As measured, CaO (Fm-3m) has a density of 3.4 g/cm³ (lime, cubic) and a cohesive energy of 1062 kJ/mol (heats of formation).
Task: estimate the DFT-r2SCAN result for calcia.
Answer: ρ_calc 3.38 g/cc, energy relative to competing phases -965 meV per atom and cohesion energy 5.68 eV/atom

Q: What does DFT-r2SCAN give for Pd7Ba2 in R-3m, no. 166?
A: The ρ_calc is 9.38 g/cc, the energy relative to competing phases is -2 meV per atom, the cohesion energy is 4.11 eV/atom and the DOS at the Fermi level is 0.73 per eV per atom.